Calculated properties

At the mBEEF level, a two-dimensional crystal of Ta3Mo3S5NSe6 (middle pair) (remark: doubtful: the cells may differ in a second way, such as a distortion that only some of them made, so their differences needn't come from the stated change) shows an electronic density of states near the Fermi level (within about 0.4 eV) of 0.417 states/eV per atom.
According to DFT (PBEsol), a substitutional B impurity at the C site (site 4 of 5) in NbWSi3C5 (P3m1) (1 in 20) has an electronic density of states near the Fermi level (within about 0.4 eV) of 0.294 states/eV per atom.
According to DFT (r2SCAN), a (1 0 0) slab of YCoRuGe2 (I-4m2) (8.1 Å film) has a WF of 4.44 eV.
At the OFR2 level, a substitutional C impurity at the O site in Ti6O (C2/m) (1 in 4) shows an electronic density of states near the Fermi level (within about 0.4 eV) of 0.866 states/eV per atom.
At the DFT (PBEsol) level, the (001) surface of TiNbSi4 (C2/m) (21.5 Å film) shows a specific surface energy of 1.73 J/m².
At the r2SCAN+D3(BJ) level, a (1 0 0) slab of MgSc2Au2 (P4/mbm) (15.3 Å film) (remark: doubtful: the cells may differ in a second way, such as a distortion that only some of them made, so their differences needn't come from the stated change) shows an electronic density of states near the Fermi level (within about 0.2 eV) of 0.699 states/eV per atom.
At the MS0 level, a two-dimensional crystal of BiSbSeTe2 (R-3m) (1 layer) (remark: doubtful) shows an electron affinity χ of 4.42 eV.
According to DFT (r2SCAN), a substitutional Pb impurity at the Si site (6-fold site) in Sc2ZrNi4Si4 (Immm) (1 in 16) has an electronic density of states near the Fermi level (within about 0.4 eV) of 0.509 states/eV per atom.